Relaxed structures from a DFT study of SiH4 adsorbed on Ir(211) precovered with 1.6 acac per nm²

They can include metastable forms and reference structures, such as a clean host or a free molecule. Learned potentials proposed many of the starting structures, and made any amorphous part.

A slab (C15H25Ir120O6Si), relaxed in rev-vdW-DF2 with the first 60 atoms held:
167
Lattice="13.643 0 0 -2.7286 13.3674 0 0 0 27.5" pbc="T T F"
Ir 6.822 0 6
Ir -0.273 1.337 6
Ir 6.276 2.674 6
Ir -0.819 4.01 6
Ir 5.73 5.347 6
Ir -1.364 6.684 6
Ir 5.184 8.02 6
Ir -1.91 9.357 6
Ir 4.639 10.694 6
Ir -2.456 12.031 6
Ir 2.183 0.446 6.788
Ir 8.732 1.782 6.788
Ir 1.637 3.119 6.788
Ir 8.186 4.456 6.788
Ir 1.091 5.792 6.788
Ir 7.64 7.129 6.788
Ir 0.546 8.466 6.788
Ir 7.094 9.803 6.788
Ir 0 11.139 6.788
Ir 6.549 12.476 6.788
Ir 11.187 0.891 7.575
Ir 4.093 2.228 7.575
Ir 10.642 3.565 7.575
Ir 3.547 4.901 7.575
Ir 10.096 6.238 7.575
Ir 3.002 7.575 7.575
Ir 9.55 8.912 7.575
Ir 2.456 10.248 7.575
Ir 9.004 11.585 7.575
Ir 1.91 12.922 7.575
Ir 0 0 8.363
Ir 6.549 1.337 8.363
Ir -0.546 2.674 8.363
Ir 6.003 4.01 8.363
Ir -1.091 5.347 8.363
Ir 5.457 6.684 8.363
Ir -1.637 8.02 8.363
Ir 4.912 9.357 8.363
Ir -2.183 10.694 8.363
Ir 4.366 12.031 8.363
Ir 9.004 0.446 9.151
Ir 1.91 1.782 9.151
Ir 8.459 3.119 9.151
Ir 1.364 4.456 9.151
Ir 7.913 5.792 9.151
Ir 0.819 7.129 9.151
Ir 7.367 8.466 9.151
Ir 0.273 9.803 9.151
Ir 6.822 11.139 9.151
Ir -0.273 12.476 9.151
Ir 4.366 0.891 9.938
Ir 10.914 2.228 9.938
Ir 3.82 3.565 9.938
Ir 10.369 4.901 9.938
Ir 3.274 6.238 9.938
Ir 9.823 7.575 9.938
Ir 2.729 8.912 9.938
Ir 9.277 10.248 9.938
Ir 2.183 11.585 9.938
Ir 8.732 12.922 9.938
Ir 6.795 0.003 10.716
Ir 13.342 1.333 10.715
Ir 6.245 2.673 10.723
Ir 12.801 4.01 10.717
Ir 5.705 5.346 10.714
Ir 12.246 6.673 10.717
Ir 5.158 8.015 10.721
Ir 11.702 9.356 10.721
Ir 4.616 10.689 10.712
Ir 11.156 12.022 10.72
Ir 6.525 12.471 11.441
Ir 2.143 0.438 11.46
Ir 8.701 1.783 11.451
Ir 1.612 3.112 11.454
Ir 8.16 4.453 11.452
Ir 1.06 5.791 11.461
Ir 7.607 7.133 11.485
Ir 0.504 8.459 11.457
Ir 7.068 9.793 11.487
Ir -0.024 11.137 11.454
Ir 11.189 0.884 12.267
Ir 4.104 2.193 12.302
Ir 10.652 3.566 12.295
Ir 3.554 4.898 12.261
Ir 10.107 6.222 12.322
Ir 3.008 7.608 12.299
Ir 9.548 8.902 12.286
Ir 2.457 10.251 12.261
Ir 9.017 11.589 12.328
Ir 1.915 12.924 12.296
Ir 13.634 -0.001 13.117
Ir 6.557 1.34 13.147
Ir -0.534 2.673 13.114
Ir 5.995 4.021 13.146
Ir -1.073 5.349 13.132
Ir 5.451 6.678 13.121
Ir -1.633 8.008 13.119
Ir 4.913 9.369 13.11
Ir -2.161 10.692 13.134
Ir 4.362 12.035 13.11
Ir 8.954 0.43 13.755
Ir 1.894 1.785 13.784
Ir 8.396 3.132 13.762
Ir 1.34 4.447 13.776
Ir 7.904 5.782 13.778
Ir 0.834 7.144 13.793
Ir 7.337 8.453 13.834
Ir 0.237 9.777 13.764
Ir 6.789 11.195 13.769
Ir -0.332 12.491 13.77
Ir 10.827 2.206 14.538
Ir 3.714 3.573 14.505
Ir 10.315 4.868 14.55
Ir 3.186 6.187 14.507
Ir 2.092 11.56 14.529
Ir 4.3 0.889 14.56
Ir 9.784 7.551 14.553
Ir 2.664 8.898 14.591
Ir 9.196 10.239 14.577
Ir 8.634 12.939 14.574
O 6.825 8.421 15.917
H 0.128 2.033 16.305
H 5.045 11.545 16.305
O 11.789 0.255 16.441
C 11.672 1.619 16.417
O 3.153 9.669 16.396
C 2.968 11.02 16.387
O 9.995 8.063 16.476
C 9.863 9.412 16.498
H -1.692 9.873 16.54
O 4.202 0.536 16.63
C 10.3 2.163 16.587
O 10.245 4.575 16.618
C 8.516 10.015 16.573
C 1.566 11.491 16.583
H 12.787 3.438 16.799
C 7.327 9.175 16.781
H 3.982 12.888 16.803
H 9.573 1.395 16.883
C 12.898 2.349 16.895
H 0.892 10.682 16.893
C 4.15 11.806 16.891
C 11.04 10.14 17.098
H 10.898 11.229 17.055
C 10.032 3.47 17.192
H 8.493 10.945 17.152
C 1.231 12.782 17.169
H 13.084 2.091 17.954
H 4.331 11.547 17.95
H 5.703 8.681 18.091
C 6.673 9.19 18.13
H 11.169 9.821 18.148
H -0.573 12.559 18.263
H 8.372 3.145 18.477
H 6.547 10.226 18.477
C 0.485 12.804 18.47
C 9.408 3.521 18.553
H 7.076 12.738 18.575
H 3.252 0.437 18.916
H 9.383 4.552 18.923
H 7.337 8.685 18.852
H 0.864 12.046 19.17
H 9.305 11.961 19.217
H 9.939 2.866 19.259
H 11.433 0.943 19.491
Si 8.203 12.909 19.536
H 7.703 12.623 20.914

A slab (C15H25Ir120O6Si), relaxed in rev-vdW-DF2 with the first 60 atoms held:
167
Lattice="13.643 0 0 -2.7286 13.3674 0 0 0 27.5" pbc="T T F"
Ir 6.822 0 6
Ir -0.273 1.337 6
Ir 6.276 2.674 6
Ir -0.819 4.01 6
Ir 5.73 5.347 6
Ir -1.364 6.684 6
Ir 5.184 8.02 6
Ir -1.91 9.357 6
Ir 4.639 10.694 6
Ir -2.456 12.031 6
Ir 2.183 0.446 6.788
Ir 8.732 1.782 6.788
Ir 1.637 3.119 6.788
Ir 8.186 4.456 6.788
Ir 1.091 5.792 6.788
Ir 7.64 7.129 6.788
Ir 0.546 8.466 6.788
Ir 7.094 9.803 6.788
Ir 0 11.139 6.788
Ir 6.549 12.476 6.788
Ir 11.187 0.891 7.575
Ir 4.093 2.228 7.575
Ir 10.642 3.565 7.575
Ir 3.547 4.901 7.575
Ir 10.096 6.238 7.575
Ir 3.002 7.575 7.575
Ir 9.55 8.912 7.575
Ir 2.456 10.248 7.575
Ir 9.004 11.585 7.575
Ir 1.91 12.922 7.575
Ir 0 0 8.363
Ir 6.549 1.337 8.363
Ir -0.546 2.674 8.363
Ir 6.003 4.01 8.363
Ir -1.091 5.347 8.363
Ir 5.457 6.684 8.363
Ir -1.637 8.02 8.363
Ir 4.912 9.357 8.363
Ir -2.183 10.694 8.363
Ir 4.366 12.031 8.363
Ir 9.004 0.446 9.151
Ir 1.91 1.782 9.151
Ir 8.459 3.119 9.151
Ir 1.364 4.456 9.151
Ir 7.913 5.792 9.151
Ir 0.819 7.129 9.151
Ir 7.367 8.466 9.151
Ir 0.273 9.803 9.151
Ir 6.822 11.139 9.151
Ir -0.273 12.476 9.151
Ir 4.366 0.891 9.938
Ir 10.914 2.228 9.938
Ir 3.82 3.565 9.938
Ir 10.369 4.901 9.938
Ir 3.274 6.238 9.938
Ir 9.823 7.575 9.938
Ir 2.729 8.912 9.938
Ir 9.277 10.248 9.938
Ir 2.183 11.585 9.938
Ir 8.732 12.922 9.938
Ir 6.795 0.003 10.715
Ir 13.342 1.333 10.715
Ir 6.245 2.673 10.723
Ir 12.801 4.01 10.717
Ir 5.705 5.346 10.714
Ir 12.246 6.673 10.717
Ir 5.158 8.015 10.721
Ir 11.702 9.356 10.721
Ir 4.616 10.689 10.712
Ir 11.156 12.022 10.72
Ir 6.525 12.471 11.441
Ir 2.143 0.438 11.46
Ir 8.701 1.783 11.451
Ir 1.612 3.112 11.454
Ir 8.16 4.453 11.452
Ir 1.06 5.791 11.461
Ir 7.607 7.133 11.485
Ir 0.504 8.459 11.456
Ir 7.068 9.793 11.487
Ir -0.024 11.137 11.454
Ir 11.189 0.884 12.267
Ir 4.104 2.193 12.302
Ir 10.652 3.566 12.295
Ir 3.554 4.898 12.261
Ir 10.107 6.222 12.322
Ir 3.008 7.608 12.299
Ir 9.548 8.902 12.286
Ir 2.456 10.251 12.261
Ir 9.016 11.589 12.328
Ir 1.915 12.924 12.296
Ir 13.634 -0.001 13.117
Ir 6.557 1.34 13.147
Ir -0.535 2.673 13.114
Ir 5.994 4.021 13.146
Ir -1.073 5.349 13.132
Ir 5.451 6.678 13.121
Ir -1.633 8.008 13.119
Ir 4.913 9.369 13.11
Ir -2.162 10.692 13.134
Ir 4.362 12.034 13.11
Ir 8.954 0.43 13.755
Ir 1.893 1.785 13.784
Ir 8.396 3.132 13.762
Ir 1.34 4.447 13.776
Ir 7.904 5.782 13.778
Ir 0.834 7.144 13.793
Ir 7.337 8.453 13.834
Ir 0.236 9.777 13.764
Ir 6.788 11.195 13.769
Ir -0.332 12.491 13.769
Ir 10.826 2.206 14.537
Ir 3.714 3.573 14.505
Ir 10.315 4.868 14.55
Ir 3.186 6.187 14.507
Ir 2.091 11.56 14.528
Ir 4.299 0.889 14.56
Ir 9.784 7.551 14.553
Ir 2.664 8.898 14.591
Ir 9.196 10.239 14.577
Ir 8.634 12.939 14.574
O 6.824 8.423 15.917
H 0.123 2.041 16.31
H 5.041 11.551 16.307
O 11.788 0.257 16.441
C 11.668 1.62 16.417
O 3.153 9.671 16.396
C 2.965 11.021 16.387
O 9.993 8.063 16.476
C 9.862 9.412 16.497
H -1.692 9.87 16.538
O 4.198 0.535 16.629
C 10.293 2.161 16.586
O 10.238 4.573 16.617
C 8.515 10.016 16.573
C 1.562 11.49 16.582
H 12.777 3.442 16.803
C 7.324 9.18 16.78
H 3.975 12.891 16.805
H 9.569 1.39 16.879
C 12.891 2.354 16.898
H 0.89 10.68 16.891
C 4.145 11.809 16.893
C 11.04 10.139 17.096
H 10.899 11.229 17.051
C 10.018 3.466 17.187
H 8.494 10.946 17.152
C 1.222 12.78 17.166
H 13.075 2.097 17.957
H 4.326 11.551 17.952
H 5.697 8.689 18.087
C 6.665 9.203 18.126
H 11.169 9.822 18.147
H -0.594 12.566 18.239
H 8.33 3.163 18.439
C 9.372 3.515 18.538
H 6.532 10.241 18.463
C 0.463 12.802 18.459
H 7.076 12.739 18.571
H 3.232 0.434 18.909
H 9.361 4.543 18.918
H 7.328 8.707 18.855
H 9.876 2.843 19.248
H 0.829 12.04 19.161
H 9.308 11.971 19.213
H 11.425 0.95 19.488
Si 8.202 12.915 19.532
H 7.703 12.626 20.91

A slab (C15H25Ir120O6Si), relaxed in rev-vdW-DF2 with the first 60 atoms held:
167
Lattice="13.643 0 0 -2.7286 13.3674 0 0 0 27.5" pbc="T T F"
Ir 6.822 0 6
Ir -0.273 1.337 6
Ir 6.276 2.674 6
Ir -0.819 4.01 6
Ir 5.73 5.347 6
Ir -1.364 6.684 6
Ir 5.184 8.02 6
Ir -1.91 9.357 6
Ir 4.639 10.694 6
Ir -2.456 12.031 6
Ir 2.183 0.446 6.788
Ir 8.732 1.782 6.788
Ir 1.637 3.119 6.788
Ir 8.186 4.456 6.788
Ir 1.091 5.792 6.788
Ir 7.64 7.129 6.788
Ir 0.546 8.466 6.788
Ir 7.094 9.803 6.788
Ir 0 11.139 6.788
Ir 6.549 12.476 6.788
Ir 11.187 0.891 7.575
Ir 4.093 2.228 7.575
Ir 10.642 3.565 7.575
Ir 3.547 4.901 7.575
Ir 10.096 6.238 7.575
Ir 3.002 7.575 7.575
Ir 9.55 8.912 7.575
Ir 2.456 10.248 7.575
Ir 9.004 11.585 7.575
Ir 1.91 12.922 7.575
Ir 0 0 8.363
Ir 6.549 1.337 8.363
Ir -0.546 2.674 8.363
Ir 6.003 4.01 8.363
Ir -1.091 5.347 8.363
Ir 5.457 6.684 8.363
Ir -1.637 8.02 8.363
Ir 4.912 9.357 8.363
Ir -2.183 10.694 8.363
Ir 4.366 12.031 8.363
Ir 9.004 0.446 9.151
Ir 1.91 1.782 9.151
Ir 8.459 3.119 9.151
Ir 1.364 4.456 9.151
Ir 7.913 5.792 9.151
Ir 0.819 7.129 9.151
Ir 7.367 8.466 9.151
Ir 0.273 9.803 9.151
Ir 6.822 11.139 9.151
Ir -0.273 12.476 9.151
Ir 4.366 0.891 9.938
Ir 10.914 2.228 9.938
Ir 3.82 3.565 9.938
Ir 10.369 4.901 9.938
Ir 3.274 6.238 9.938
Ir 9.823 7.575 9.938
Ir 2.729 8.912 9.938
Ir 9.277 10.248 9.938
Ir 2.183 11.585 9.938
Ir 8.732 12.922 9.938
Ir 13.341 1.332 10.717
Ir 6.247 2.662 10.717
Ir 12.797 4.008 10.717
Ir 5.705 5.345 10.712
Ir 12.242 6.673 10.72
Ir 5.162 8.022 10.72
Ir 11.705 9.356 10.713
Ir 4.606 10.69 10.723
Ir 11.156 12.026 10.717
Ir 4.063 13.365 10.719
Ir 1.608 3.115 11.448
Ir 6.518 12.471 11.446
Ir 2.146 0.444 11.463
Ir 8.706 1.78 11.455
Ir 8.157 4.453 11.457
Ir 1.059 5.789 11.456
Ir 7.625 7.126 11.451
Ir 0.509 8.455 11.46
Ir 7.067 9.805 11.461
Ir -0.026 11.132 11.455
Ir 11.189 0.887 12.267
Ir 4.095 2.261 12.294
Ir 10.647 3.569 12.299
Ir 3.548 4.904 12.259
Ir 10.099 6.235 12.348
Ir 3.011 7.573 12.297
Ir 9.559 8.917 12.28
Ir 2.47 10.209 12.3
Ir 9.009 11.591 12.332
Ir 1.915 12.918 12.261
Ir 0.009 0.002 13.118
Ir -0.538 2.667 13.112
Ir 5.989 4.011 13.108
Ir 5.471 6.681 13.113
Ir 11.99 8.019 13.083
Ir 4.927 9.361 13.145
Ir -2.171 10.692 13.113
Ir 4.357 12.023 13.142
Ir 6.553 1.339 13.154
Ir -1.073 5.343 13.151
Ir 7.34 8.448 13.742
Ir 8.952 0.421 13.758
Ir 1.922 1.795 13.79
Ir 8.391 3.135 13.766
Ir 1.326 4.43 13.761
Ir 7.906 5.794 13.777
Ir 0.763 7.145 13.768
Ir 0.257 9.805 13.779
Ir 6.792 11.164 13.78
Ir -0.298 12.47 13.781
Ir 4.28 0.84 14.504
Ir 10.816 2.2 14.534
Ir 3.192 6.214 14.53
Ir 2.075 11.59 14.502
Ir 3.744 3.549 14.584
Ir 10.313 4.865 14.559
Ir 2.658 8.907 14.56
Ir 9.194 10.245 14.578
Ir 8.631 12.927 14.577
Ir 9.733 7.547 14.652
O 11.353 8.137 16.012
H 0.117 2.079 16.293
H 6.162 6.129 16.296
O 11.81 0.267 16.426
C 11.67 1.627 16.407
O 4.222 4.29 16.396
C 4.071 5.645 16.39
O 8.712 7.997 16.397
C 11.249 9.277 16.548
C 10.023 10.05 16.543
C 10.285 2.139 16.587
O 10.227 4.55 16.624
C 2.681 6.149 16.58
O 2.586 8.56 16.637
C 8.741 9.332 16.552
H 12.747 3.465 16.787
H 5.127 7.486 16.813
H 6.63 9.576 16.841
H 9.578 1.353 16.883
C 12.883 2.379 16.885
H 1.986 5.357 16.889
C 5.274 6.4 16.886
H -1.012 10.86 16.89
H -0.308 9.218 17.046
H 10.061 11.017 17.054
C 9.984 3.439 17.181
C 2.393 7.441 17.195
C -1.193 9.833 17.249
C 7.571 9.89 17.318
H 7.603 10.986 17.351
H 13.076 2.125 17.942
H 5.464 6.125 17.94
H 8.232 3.167 18.342
H 7.588 9.491 18.348
H -1.379 9.89 18.335
C 9.278 3.483 18.501
H 0.735 7.099 18.482
C 1.777 7.454 18.563
H 9.277 4.504 18.899
H 7.221 12.938 18.873
H 1.774 8.47 18.975
H 9.724 2.781 19.22
H 2.3 6.763 19.24
H 9.502 12.105 19.192
H 11.695 1.066 19.674
Si 8.456 13.033 19.699
H 8.128 12.675 21.11

A slab (C15H25Ir120O6Si), relaxed in rev-vdW-DF2 with the first 60 atoms held:
167
Lattice="13.643 0 0 -2.7286 13.3674 0 0 0 27.5" pbc="T T F"
Ir 6.822 0 6
Ir -0.273 1.337 6
Ir 6.276 2.674 6
Ir -0.819 4.01 6
Ir 5.73 5.347 6
Ir -1.364 6.684 6
Ir 5.184 8.02 6
Ir -1.91 9.357 6
Ir 4.639 10.694 6
Ir -2.456 12.031 6
Ir 2.183 0.446 6.788
Ir 8.732 1.782 6.788
Ir 1.637 3.119 6.788
Ir 8.186 4.456 6.788
Ir 1.091 5.792 6.788
Ir 7.64 7.129 6.788
Ir 0.546 8.466 6.788
Ir 7.094 9.803 6.788
Ir 0 11.139 6.788
Ir 6.549 12.476 6.788
Ir 11.187 0.891 7.575
Ir 4.093 2.228 7.575
Ir 10.642 3.565 7.575
Ir 3.547 4.901 7.575
Ir 10.096 6.238 7.575
Ir 3.002 7.575 7.575
Ir 9.55 8.912 7.575
Ir 2.456 10.248 7.575
Ir 9.004 11.585 7.575
Ir 1.91 12.922 7.575
Ir 0 0 8.363
Ir 6.549 1.337 8.363
Ir -0.546 2.674 8.363
Ir 6.003 4.01 8.363
Ir -1.091 5.347 8.363
Ir 5.457 6.684 8.363
Ir -1.637 8.02 8.363
Ir 4.912 9.357 8.363
Ir -2.183 10.694 8.363
Ir 4.366 12.031 8.363
Ir 9.004 0.446 9.151
Ir 1.91 1.782 9.151
Ir 8.459 3.119 9.151
Ir 1.364 4.456 9.151
Ir 7.913 5.792 9.151
Ir 0.819 7.129 9.151
Ir 7.367 8.466 9.151
Ir 0.273 9.803 9.151
Ir 6.822 11.139 9.151
Ir -0.273 12.476 9.151
Ir 4.366 0.891 9.938
Ir 10.914 2.228 9.938
Ir 3.82 3.565 9.938
Ir 10.369 4.901 9.938
Ir 3.274 6.238 9.938
Ir 9.823 7.575 9.938
Ir 2.729 8.912 9.938
Ir 9.277 10.248 9.938
Ir 2.183 11.585 9.938
Ir 8.732 12.922 9.938
Ir 6.795 0.001 10.714
Ir 13.342 1.332 10.713
Ir 6.246 2.672 10.722
Ir 12.802 4.011 10.71
Ir 5.706 5.344 10.713
Ir 12.244 6.675 10.719
Ir 5.157 8.011 10.722
Ir 11.701 9.357 10.722
Ir 4.617 10.688 10.709
Ir 11.157 12.022 10.721
Ir 8.705 1.775 11.447
Ir 6.527 12.466 11.447
Ir 2.149 0.438 11.458
Ir 1.614 3.113 11.455
Ir 8.162 4.453 11.452
Ir 1.053 5.791 11.467
Ir 7.609 7.134 11.483
Ir 0.504 8.46 11.458
Ir 7.07 9.792 11.485
Ir -0.026 11.137 11.453
Ir 11.186 0.879 12.295
Ir 4.111 2.193 12.303
Ir 10.652 3.561 12.265
Ir 3.555 4.899 12.26
Ir 10.108 6.226 12.324
Ir 3.006 7.61 12.299
Ir 9.544 8.91 12.291
Ir 2.456 10.252 12.261
Ir 9.009 11.595 12.342
Ir 1.915 12.923 12.296
Ir 13.64 0.005 13.11
Ir 6.563 1.337 13.145
Ir -0.523 2.684 13.096
Ir 6.003 4.019 13.148
Ir 12.547 5.348 13.132
Ir 5.456 6.669 13.12
Ir -1.635 8.013 13.12
Ir 4.912 9.362 13.108
Ir -2.163 10.697 13.139
Ir 4.361 12.035 13.111
Ir 8.41 3.112 13.748
Ir 8.961 0.425 13.761
Ir 1.894 1.79 13.779
Ir 1.343 4.452 13.78
Ir 7.918 5.774 13.778
Ir 0.832 7.143 13.794
Ir 7.335 8.455 13.835
Ir 0.235 9.78 13.765
Ir 6.766 11.174 13.769
Ir -0.33 12.491 13.768
Ir 10.864 2.236 14.514
Ir 3.718 3.575 14.503
Ir 3.188 6.189 14.508
Ir 2.093 11.563 14.53
Ir 4.297 0.887 14.559
Ir 10.285 4.853 14.593
Ir 9.787 7.557 14.55
Ir 2.662 8.899 14.59
Ir 9.193 10.236 14.588
Ir 8.692 12.938 14.576
O 6.796 8.428 15.906
H 5.064 11.547 16.285
H 0.528 1.423 16.356
O 3.169 9.671 16.389
C 2.986 11.023 16.383
C 11.664 2.278 16.486
C 10.32 2.835 16.542
O 10.256 4.205 16.511
O 9.928 8.031 16.482
C 9.822 9.381 16.53
H -2.501 13.037 16.484
O 4.207 0.544 16.629
C 12.081 0.878 16.563
H 12.483 3.002 16.553
H -1.729 9.837 16.593
C 8.491 10.009 16.585
C 1.589 11.501 16.585
O 8.529 13.227 16.662
C -0.097 0.655 16.838
H 8.207 2.522 16.76
C 7.282 9.192 16.773
H 4.005 12.893 16.779
H 0.913 10.698 16.905
C 4.172 11.812 16.874
H 9.214 1.076 17.116
H 8.475 10.949 17.148
C 9.149 2.168 17.207
C 11.006 10.048 17.179
C 1.287 12.795 17.192
H 10.861 11.132 17.254
H 8.357 5.994 17.606
H 0.057 0.723 17.932
H 4.359 11.563 17.934
H 5.577 8.831 18.02
C 6.59 9.246 18.099
H 11.14 9.624 18.19
H 9.146 2.445 18.276
H 10.707 6.154 18.422
H 6.56 10.28 18.472
H -0.33 12.351 18.505
C 0.671 12.813 18.559
Si 9.273 6.017 18.777
H 7.178 8.655 18.822
H 3.302 0.474 18.925
H 1.26 12.207 19.264
H 9.072 4.78 19.591
H 8.892 7.177 19.65

A slab (C15H25Ir120O6Si), relaxed in rev-vdW-DF2 with the first 60 atoms held:
167
Lattice="13.643 0 0 -2.7286 13.3674 0 0 0 27.5" pbc="T T F"
Ir 6.822 0 6
Ir -0.273 1.337 6
Ir 6.276 2.674 6
Ir -0.819 4.01 6
Ir 5.73 5.347 6
Ir -1.364 6.684 6
Ir 5.184 8.02 6
Ir -1.91 9.357 6
Ir 4.639 10.694 6
Ir -2.456 12.031 6
Ir 2.183 0.446 6.788
Ir 8.732 1.782 6.788
Ir 1.637 3.119 6.788
Ir 8.186 4.456 6.788
Ir 1.091 5.792 6.788
Ir 7.64 7.129 6.788
Ir 0.546 8.466 6.788
Ir 7.094 9.803 6.788
Ir 0 11.14 6.788
Ir 6.549 12.476 6.788
Ir 11.187 0.891 7.575
Ir 4.093 2.228 7.575
Ir 10.642 3.565 7.575
Ir 3.547 4.901 7.575
Ir 10.096 6.238 7.575
Ir 3.002 7.575 7.575
Ir 9.55 8.912 7.575
Ir 2.456 10.248 7.575
Ir 9.004 11.585 7.575
Ir 1.91 12.922 7.575
Ir 0 0 8.363
Ir 6.549 1.337 8.363
Ir -0.546 2.674 8.363
Ir 6.003 4.01 8.363
Ir -1.091 5.347 8.363
Ir 5.457 6.684 8.363
Ir -1.637 8.02 8.363
Ir 4.912 9.357 8.363
Ir -2.183 10.694 8.363
Ir 4.366 12.031 8.363
Ir 9.004 0.446 9.151
Ir 1.91 1.782 9.151
Ir 8.459 3.119 9.151
Ir 1.364 4.456 9.151
Ir 7.913 5.792 9.151
Ir 0.819 7.129 9.151
Ir 7.367 8.466 9.151
Ir 0.273 9.803 9.151
Ir 6.822 11.14 9.151
Ir -0.273 12.476 9.151
Ir 4.366 0.891 9.938
Ir 10.914 2.228 9.938
Ir 3.82 3.565 9.938
Ir 10.369 4.901 9.938
Ir 3.274 6.238 9.938
Ir 9.823 7.575 9.938
Ir 2.729 8.912 9.938
Ir 9.277 10.248 9.938
Ir 2.183 11.585 9.938
Ir 8.732 12.922 9.938
Ir 6.795 0 10.714
Ir 13.341 1.332 10.713
Ir 6.246 2.671 10.722
Ir 12.802 4.011 10.71
Ir 5.706 5.343 10.713
Ir 12.244 6.676 10.718
Ir 5.157 8.011 10.721
Ir 11.701 9.357 10.722
Ir 4.617 10.689 10.709
Ir 11.156 12.022 10.721
Ir 8.705 1.775 11.447
Ir 6.528 12.466 11.448
Ir 2.149 0.438 11.458
Ir 1.614 3.113 11.455
Ir 8.162 4.452 11.451
Ir 1.053 5.79 11.467
Ir 7.609 7.134 11.482
Ir 0.504 8.46 11.458
Ir 7.071 9.792 11.485
Ir -0.026 11.137 11.453
Ir 11.186 0.88 12.296
Ir 4.111 2.192 12.303
Ir 10.651 3.562 12.265
Ir 3.555 4.899 12.26
Ir 10.109 6.227 12.321
Ir 3.006 7.61 12.298
Ir 9.544 8.91 12.292
Ir 2.456 10.252 12.261
Ir 9.009 11.594 12.346
Ir 1.915 12.923 12.296
Ir 13.64 0.005 13.111
Ir 6.563 1.337 13.145
Ir -0.523 2.684 13.096
Ir 6.003 4.018 13.147
Ir 12.547 5.349 13.13
Ir 5.455 6.669 13.119
Ir -1.636 8.013 13.12
Ir 4.911 9.362 13.107
Ir -2.164 10.697 13.139
Ir 4.362 12.036 13.111
Ir 8.41 3.112 13.748
Ir 8.961 0.426 13.762
Ir 1.895 1.789 13.78
Ir 1.343 4.452 13.78
Ir 7.918 5.773 13.774
Ir 0.832 7.143 13.794
Ir 7.334 8.454 13.832
Ir 0.235 9.78 13.765
Ir 6.766 11.173 13.77
Ir -0.33 12.491 13.769
Ir 10.864 2.24 14.515
Ir 3.718 3.574 14.503
Ir 3.188 6.189 14.507
Ir 2.095 11.562 14.531
Ir 4.298 0.887 14.56
Ir 10.284 4.856 14.592
Ir 9.789 7.556 14.55
Ir 2.662 8.898 14.589
Ir 9.192 10.232 14.59
Ir 8.691 12.939 14.58
O 6.796 8.41 15.903
H 0.524 1.403 16.324
H 5.066 11.535 16.293
O 3.164 9.666 16.39
C 2.985 11.018 16.386
C 11.666 2.291 16.485
C 10.332 2.869 16.544
H 12.494 3.006 16.544
O 10.286 4.239 16.511
O 9.919 8 16.489
C 9.821 9.349 16.535
H -2.524 13.023 16.497
O 4.21 0.542 16.63
C 12.072 0.887 16.554
H -1.728 9.802 16.582
C 8.494 9.985 16.583
C 1.588 11.498 16.585
H 8.214 2.586 16.747
O 8.513 13.24 16.667
C -0.107 0.654 16.828
C 7.293 9.156 16.776
H 4.011 12.883 16.794
H 0.91 10.696 16.902
C 4.173 11.799 16.882
H 9.195 1.126 17.115
C 9.146 2.219 17.203
C 11.011 10.018 17.172
H 8.477 10.921 17.154
H 10.868 11.103 17.239
C 1.282 12.792 17.19
H 0.053 0.748 17.919
H 4.358 11.542 17.941
H 5.645 8.696 18.065
C 6.635 9.163 18.121
H 11.151 9.603 18.186
H 9.14 2.5 18.271
H 6.56 10.191 18.502
H -0.391 12.427 18.452
C 0.641 12.81 18.545
H 7.274 8.601 18.824
H 3.334 0.464 18.941
H 6.817 12.602 19.136
H 1.167 12.141 19.243
H 9.133 11.902 19.436
H 11.294 0.907 19.482
Si 8.1 12.903 19.829
H 7.888 12.818 21.303
